First-principles data

PBEsol predicts that a (100)-oriented ordered W0.8Mo0.2 surface [No. 87] (t_film = 7.0 Å) has a density of states within about 0.2 eV of the Fermi level of 0.914 states/eV per atom. SOGGA gives the (10-11) surface of Mo2O3 [R-3c] (9.7 Å film) a density of states within about 0.2 eV of the Fermi level of 0.361 states/eV per atom. LDA gives Y3Sb2S [No. 164] a density of states within about 0.2 eV of the Fermi level of 0.301 states/eV per atom. HSE06 predicts that a (110)-oriented ordered Hf0.8Zr0.2C surface [No. 139] (t_film = 6.9 Å) has a density of states within about 0.2 eV of the Fermi level of 0.089 states/eV per atom. r²SCAN gives a (101)-oriented Ti3Ru2 surface [No. 123] (t_film = 9.0 Å) a density of states within about 0.2 eV of the Fermi level of 0.743 states/eV per atom. PBEsol predicts that Rh3In4 [No. 166] has a density of states within about 0.2 eV of the Fermi level of 0.499 states/eV per atom, a shear modulus (Hill average) of 54.57 GPa, a Young's modulus (Hill average) of 145.0 GPa, an elastic constant C11 of 225.2 GPa, an elastic constant C12 of 111.8 GPa and an elastic constant C13 of 93.49 GPa. LDA gives a (100)-oriented Pd2Ge surface [No. 139] (t_film = 13.9 Å) a density of states within about 0.2 eV of the Fermi level of 0.430 states/eV per atom. HSE06 predicts that LaTeSe2O [No. 129] has a density of states within about 0.2 eV of the Fermi level of 0.125 states/eV per atom. r²SCAN gives the (001) surface of Mo [Pm-3n] (10.6 Å film) a density of states within about 0.2 eV of the Fermi level of 0.814 states/eV per atom. r²SCAN predicts that TiTa2Ge2 [P4/mbm] has a density of states within about 0.2 eV of the Fermi level of 0.297 states/eV per atom. HSE06 gives a (0001)-oriented film of Ni2Sn3 (roughly 12 angstroms thick) (remark: doubtful) a density of states within about 0.2 eV of the Fermi level of 0.358 states/eV per atom. r²SCAN predicts that the (11-20) surface of PdAuCuSn2 [P3m1] (4.4 Å film) (remark: doubtful) has a density of states within about 0.2 eV of the Fermi level of 0.448 states/eV per atom. r²SCAN gives a (001)-oriented CaLaSi2 surface [No. 63] (t_film = 6.6 Å) a density of states within about 0.2 eV of the Fermi level of 0.387 states/eV per atom. r2SCAN+rVV10 predicts that a (100)-oriented FeTi2Si2 surface [No. 127] (t_film = 12.0 Å) (remark: doubtful) has a density of states within about 0.2 eV of the Fermi level of 0.583 states/eV per atom, a spin polarisation near the Fermi level of -11.43 % and a largest spin moment on one atom of 2.629 μB. r²SCAN gives Ru2AgCu3 [No. 38] a density of states within about 0.2 eV of the Fermi level of 1.066 states/eV per atom, a shear modulus (Hill average) of 40.96 GPa, a Young's modulus (Hill average) of 114.5 GPa, a Poisson's ratio (Hill average) of 0.398, a longitudinal speed of sound in a polycrystal of 4.831 km/s and a transverse speed of sound in a polycrystal of 1.989 km/s. r²SCAN predicts that a (0001)-oriented PtCu3 surface [No. 194] (t_film = 8.4 Å) has a density of states within about 0.2 eV of the Fermi level of 0.351 states/eV per atom. PBEsol gives a (10-10)-oriented YCuPb surface [No. 186] (t_film = 15.8 Å) a density of states within about 0.2 eV of the Fermi level of 0.410 states/eV per atom. HSE12s predicts that a (001)-oriented film of Zn3In (~8 Å thick, outermost In replaced by Cd) (remark: doubtful) has a density of states within about 0.2 eV of the Fermi level of 0.332 states/eV per atom. HSE06 predicts that a (110)-oriented TiTaMoRh surface [No. 216] (t_film = 11.1 Å) has a density of states within about 0.2 eV of the Fermi level of 0.496 states/eV per atom. r2SCAN+SOC predicts that Ca5LaN4 [No. 12] has a density of states within about 0.2 eV of the Fermi level of 0.210 states/eV per atom. PBEsol predicts that HfTi2C2N [I4mm] has a density of states within about 0.2 eV of the Fermi level of 0.260 states/eV per atom, a shear modulus (Hill average) of 203.3 GPa, a Young's modulus (Hill average) of 485.5 GPa, an elastic constant C11 of 517.4 GPa, an elastic constant C12 of 147.8 GPa and an elastic constant C13 of 113.7 GPa. r2SCAN+SOC predicts that the (100) surface of PrB4 [P4/mbm] (3.6 Å film) has a density of states within about 0.2 eV of the Fermi level of 0.381 states/eV per atom, a largest spin moment on one atom of 1.951 μB and a largest orbital moment on one atom, in size of 0.430 μB. PBEsol gives a (001)-oriented CaGaAl2 surface [No. 62] (t_film = 5.6 Å) (remark: doubtful) a density of states within about 0.2 eV of the Fermi level of 0.474 states/eV per atom. BLYP predicts that a (100)-oriented film of TaNb2W2Mo (thickness ≈ 10 Å, indices referred to the ordered cell, Co substituted for the outermost Mo) has a density of states within about 0.2 eV of the Fermi level of 1.073 states/eV per atom, a spin polarisation near the Fermi level of -9.24 % and a largest spin moment on one atom of 0.941 μB.